With HSEsol, we obtain for Nb1 S1 [I4_1md, #109] a density of states N(E) averaged over approximately EF ± 0.2 eV of 0.439 states/eV per atom and a mean Fermi velocity ⟨vF⟩ of 5.827 10⁵ m/s. With SCAN+rVV10, we obtain for ZnPtSn [F-43m] a density of states N(E) averaged over approximately EF ± 0.2 eV of 0.356 states/eV per atom and a mean Fermi velocity ⟨vF⟩ of 11.45 10⁵ m/s. Calculations on Sc2GeO2 [I4/mmm] with rSCAN yield a density of states N(E) averaged over approximately EF ± 0.2 eV of 0.253 states/eV per atom. Calculations on ordered Sn0.5Ge2.5Pb [Pmm2, #25] (-2.25% strain along [001], no Poisson relaxation) with DFT-r2SCAN yield a density of states N(E) averaged over approximately EF ± 0.2 eV of 0.106 states/eV per atom, an energy relative to the unstrained structure of 3.928 meV/atom and a uniaxial tensile stress (negative in compression) of -1.834 GPa. Calculations on La5As4Sb [I4/mmm] with LDA (VWN) yield a density of states N(E) averaged over approximately EF ± 0.2 eV of 0.094 states/eV per atom. With DFT-r2SCAN, we obtain for B2 Fe5 Hf1 [Immm, #71] a density of states N(E) averaged over approximately EF ± 0.2 eV of 0.331 states/eV per atom, a spin polarisation in the vicinity of the Fermi level of 2.29 % and a maximum site-projected spin moment of 2.419 μ_B. Calculations on TiMnTe4 [C2/m] (at 8 GPa) with rev-vdW-DF2 yield a density of states N(E) averaged over approximately EF ± 0.2 eV of 0.582 states/eV per atom, a spin polarisation in the vicinity of the Fermi level of -26.00 % and a maximum site-projected spin moment of 2.397 μ_B. Calculations on Hf6Ga2C [P4/mmm] with DFT-PBEsol yield a density of states N(E) averaged over approximately EF ± 0.2 eV of 0.751 states/eV per atom, a Voigt–Reuss–Hill shear modulus of 72.48 GPa, an E_Hill of 184.5 GPa, a C11 of 252.0 GPa, a C12 of 77.32 GPa and a C13 of 93.10 GPa. Calculations on Co4AgRu5 [P4/mmm] with DFT-HSE06 yield a density of states N(E) averaged over approximately EF ± 0.2 eV of 0.421 states/eV per atom, a spin polarisation in the vicinity of the Fermi level of -8.88 % and a maximum site-projected spin moment of 2.192 μ_B. With SOGGA, we obtain for Sn2PtTe6 [P-3m1] (-1.2% biaxial strain in the (10-10) plane) a density of states N(E) averaged over approximately EF ± 0.2 eV of 0.422 states/eV per atom. With DFT-r2SCAN, we obtain for As1 Au5 Ti1 [P4/mmm, #123] a density of states N(E) averaged over approximately EF ± 0.2 eV of 0.533 states/eV per atom, a spin polarisation in the vicinity of the Fermi level of 2.58 % and a maximum site-projected spin moment of 0.811 μ_B. Calculations on Pt1 Sc3 [Cmcm, #63] with AM05 yield a density of states N(E) averaged over approximately EF ± 0.2 eV of 1.532 states/eV per atom. With DFT-PBEsol, we obtain for Ag3 La4 Rh1 [Pmm2, #25] ((100) biaxial strain, ε∥ = -2.25%, ε⊥ = 0) a density of states N(E) averaged over approximately EF ± 0.2 eV of 0.918 states/eV per atom, an energy relative to the unstrained structure of 12.38 meV/atom and a direction-averaged in-plane stress σip (positive for tension) of -3.498 GPa. Calculations on As2 Mo1 Ti1 [Pmc2_1, #26] (uniaxial strain ε = -1% along [001]) with SOGGA yield a density of states N(E) averaged over approximately EF ± 0.2 eV of 0.400 states/eV per atom, an energy relative to the unstrained structure of 1.021 meV/atom and a uniaxial tensile stress (negative in compression) of -1.922 GPa. With SOGGA11, we obtain for Hf2PtSi2 [C2/m] a density of states N(E) averaged over approximately EF ± 0.2 eV of 0.365 states/eV per atom. Calculations on Lu1 P5 Y4 [I4/m, #87] with DFT (LDA) yield a density of states N(E) averaged over approximately EF ± 0.2 eV of 0.116 states/eV per atom. Calculations on Fe3 Zn1 [Fm-3m, #225] with DFT-PBEsol yield a density of states N(E) averaged over approximately EF ± 0.2 eV of 1.044 states/eV per atom, a mean Fermi velocity ⟨vF⟩ of 1.983 10⁵ m/s, a spin polarisation in the vicinity of the Fermi level of -59.23 % and a maximum site-projected spin moment of 2.277 μ_B. With DFT-r2SCAN, we obtain for Sc3HfCo4 [Pmmm] (-0.75% biaxial strain in the (001) plane) a density of states N(E) averaged over approximately EF ± 0.2 eV of 0.341 states/eV per atom, a spin polarisation in the vicinity of the Fermi level of 42.37 % and a maximum site-projected spin moment of 1.031 μ_B. With DFT (LDA), we obtain for Ni3 Ru1 V2 [P4/mmm, #123] a density of states N(E) averaged over approximately EF ± 0.2 eV of 1.269 states/eV per atom. With DFT-r2SCAN, we obtain for Ni5 Pt3 [I-4m2, #119] a density of states N(E) averaged over approximately EF ± 0.2 eV of 1.136 states/eV per atom, a spin polarisation in the vicinity of the Fermi level of -81.31 % and a maximum site-projected spin moment of 0.882 μ_B. With SCAN, we obtain for ordered Pd2In0.5Ga2.5 [Cm, #8] a density of states N(E) averaged over approximately EF ± 0.2 eV of 0.246 states/eV per atom. With WC, we obtain for Co2 Pb5 [R-3m, #166] (same cell size and shape as Pt2Pb5) a density of states N(E) averaged over approximately EF ± 0.2 eV of 0.978 states/eV per atom. Calculations on Nb2 Si4 V1 W1 [Pmmm, #47] (P = 12 GPa) with DFT-r2SCAN yield a density of states N(E) averaged over approximately EF ± 0.2 eV of 0.525 states/eV per atom. Calculations on Ir1 Rh1 Si2 [P2_1/m, #11] with OFR2 (remark: doubtful: the average over energy may be far from the value at the Fermi level itself, and can even change the other way) yield a density of states N(E) averaged over approximately EF ± 0.2 eV of 0.350 states/eV per atom. Calculations on Ca1 Co1 Ge1 [C2/m, #12] (P = 6 GPa) with DFT-r2SCAN yield a density of states N(E) averaged over approximately EF ± 0.2 eV of 0.595 states/eV per atom, a Voigt–Reuss–Hill shear modulus of 39.38 GPa, an E_Hill of 100.1 GPa, a ΔH relative to P4/nmm of 116.5 meV/atom, a Poisson's ratio (Hill) of 0.271 and a polycrystalline longitudinal sound velocity of 4.878 km s⁻¹. Calculations on NpRu2Ge2 [I4/mmm] with DFT (LDA) yield a density of states N(E) averaged over approximately EF ± 0.2 eV of 2.425 states/eV per atom, a spin polarisation in the vicinity of the Fermi level of 79.24 % and a maximum site-projected spin moment of 3.459 μ_B. With HSEsol, we obtain for Ba1 Ge1 In4 Si2 [P4/mmm, #123] a density of states N(E) averaged over approximately EF ± 0.2 eV of 0.326 states/eV per atom. With DFT-HSE06, we obtain for Mo1 Os1 Ta2 [Fm-3m, #225] ((111) biaxial strain, ε∥ = +4.5%, ε⊥ = 0) a density of states N(E) averaged over approximately EF ± 0.2 eV of 0.130 states/eV per atom. With r2SCAN+SOC, we obtain for Nb3 P2 [P4/mbm, #127] (same cell size and shape as Nb3B2) a density of states N(E) averaged over approximately EF ± 0.2 eV of 0.508 states/eV per atom. Calculations on F1 S1 Tb1 [P4/nmm, #129] with DFT-PBEsol yield a density of states N(E) averaged over approximately EF ± 0.2 eV of 2.360 states/eV per atom, a spin polarisation in the vicinity of the Fermi level of -100 % and a maximum site-projected spin moment of 5.795 μ_B. Calculations on Fe3 In1 [P6_3/mmc, #194] (UUD spin structure) with LDA (VWN) yield a density of states N(E) averaged over approximately EF ± 0.2 eV of 1.647 states/eV per atom, a spin polarisation in the vicinity of the Fermi level of 7.66 %, a maximum site-projected spin moment of 2.032 μ_B and an energy difference E − E(ferromagnetic start) of 238.2 meV per Fe atom. With MS2, we obtain for C3 N1 Nb6 [R3, #146] a density of states N(E) averaged over approximately EF ± 0.2 eV of 0.523 states/eV per atom.